tetragonal ErFe2Si2 (I4/mmm)
functional: HSE06 hybrid DFT
magnetic moment: 0.99 μB per atom

tetragonal U2Pt2Sn (P4/mbm)
functional: GGA-PBEsol
magnetic moment: 0.73 μB per atom

tetragonal RaCrS2(100) surface (P4/nmm), 9.2-Å-thick slab
functional: GGA-PBEsol
magnetic moment: 1.00 μB per atom

orthorhombic Ti2TaNbO8(010) surface (Immm), 9.9-Å-thick slab
functional: HSE06 hybrid DFT
magnetic moment: 0.17 μB per atom